DFT results

According to HSE12s, CsO₄Br [I4₁/amd, #141] has a computed energy band gap of 6.26 eV.
At the HISS level, the (010) facet of TaCo [Cmcm, #63] (d_slab = 4.1 Å) shows a DOS within ~0.2 eV of EF of 0.636 states/eV per atom.
At the PBEsol level, Cd substituting for Ag in Sc5Co2Ag [Fmmm] (1 in 4) shows a substitutional energy of 0.13 eV.
According to PBEsol, VNb₂TaC₄ [P4/mmm, #123] (remark: doubtful: the cells may differ in a second way, such as a distortion that only some of them made, so their differences needn't come from the stated change) has a DOS within ~0.4 eV of EF of 0.451 states/eV per atom.
According to HISS, Pt_Ga[0] (5-fold site) in La₂Pt₄Ga₃Si [P4̄m2, #115] (calculated in a cell of 30 atoms) has a DOS within ~0.4 eV of EF of 0.424 states/eV per atom.
At the HSE06 level, Va_Nb[0] in TiNb₂Al₉ [Fmmm, #69] (relative to the pure elements, supercell of 36 atoms) (remark: doubtful: it includes the strain energy of another functional's geometry) shows a ΔEf of 2.97 eV.
According to r2SCAN, the (100) facet of SrTiNiAs₂ [I4̄m2, #119] (d_slab = 3.9 Å) has a nearest-neighbor distance averaged over all atoms of 2.501 Å, a geometric slab thickness excluding atomic radii of 4.944 Å and a shortest interatomic distance d_min of 2.353 Å.
At the r²SCAN+rVV10 level, LaCoC₂ [Cc, #9] shows an average volume per atom of 13.4 Å³/atom.
At the SOGGA level, BaSrPt₂Te₂ [Imm2, #44] shows an elastic-constant Debye temperature TD of 200.6 K.
At the PBEsol level, Sc₆CuSe₂ [P6̄2m, #189] shows a K0 of 83 GPa.
At the r²SCAN+rVV10 level, HfTe [P4/nmm, #129] shows a DOS within ~0.4 eV of EF of 0.595 states/eV per atom, a Hill shear modulus of 37.24 GPa, a Hill-averaged Young's modulus of 90.98 GPa, an elastic stiffness constant C11 of 158.6 GPa, an elastic stiffness constant C12 of 88.61 GPa and an elastic stiffness constant C13 of 24.09 GPa.
At the r²SCAN+D3(BJ) level, the (112̄0) facet of Na₃LaCl₆ [R3̄, #148] (d_slab = 14.0 Å) shows a conduction band minimum below the vacuum level of 2.99 eV.